[r²SCAN] amorphous InGaZnO4, In atom (bonded to 6 O; 3.23 Å from the defect) at interstitial H (charge -1; as H on metal; nearest metals Zn at 1.6 Å, Zn at 1.7 Å, In at 3.2 Å, In at 3.2 Å and Ga at 3.3 Å) (remark: such values missed their lab check, which had only other elements; a learned potential made the glass; usually not the lowest form at this charge): ¹¹⁵In C_Q = 323 MHz, electric field gradient asymmetry parameter = 0.85